crystal, symmetry, case, functional, remark, energy of formation [eV]
WMoRuNi, "Pmmm, no. 47", "neutral antisite nickel on the tungsten sublattice (Ni_W), 32-atom supercell, elemental reference states", hybrid DFT (HSE06), doubtful: it includes the strain energy of another functional's geometry, 0.8
HfRh6SiP3, "P-6, no. 174", "neutral rhodium vacancy (V_Rh) (11-fold site), 33-atom supercell, elemental reference states", MS-B86bl, doubtful: it includes the strain energy of another functional's geometry, 1.7